DFT results

A surface Al atom (bonded to 3 O, and to Cl of the adsorbate; 0.2 Å below the adsorbate-free surface's top heavy atom) beside intact adsorbed HfCl4 on bare a-Al₂O₃ (coverage 0.90 per nm²) was studied in r2SCAN ΔSCF on r2SCAN+rVV10 geometries (remark: its lab check passed, but had no case like this; one small patch, and a learned potential made the glass; at best metastable, as a reacted form is lower), where its core-level Al 2p3/2 binding-energy shift (relative to the substrate's own line) equals 0.05 eV, its initial-state part of the Al 2p3/2 shift (relative to the substrate's own line) equals -0.06 eV and its final-state (screening) part of the Al 2p3/2 shift (relative to the substrate's own line) equals 0.11 eV.